Simulation summary

Q: What does PBE give for a neutral H interstitial in Ge3SiO8 in C2/m (36-atom cell, from the pure elements) (remark: doubtful: it includes the strain energy of another functional's geometry)?
A: The energy of formation is 2.5 eV.

Q: What does r²SCAN give for neutral interstitial hydrogen (H_i) in NbO in Pm-3m, no. 221 (O-rich limit, 24-atom supercell)?
A: The energy of formation is -0.3 eV.

Q: What does SevenNet-0 (machine-learned potential) give for a neutral sulfur vacancy (V_S) (2-fold site) in NaS2 in I-42d, no. 122 (Na-rich limit, 24-atom supercell)?
A: The energy of formation is -0.6 eV.

Q: What does r²SCAN give for a neutral native arsenic interstitial (As_i) in Ga2NAs in P3m1, no. 156 (36-atom supercell, elemental reference states) (remark: doubtful: it includes the strain energy of another functional's geometry)?
A: The energy of formation is 1.3 eV.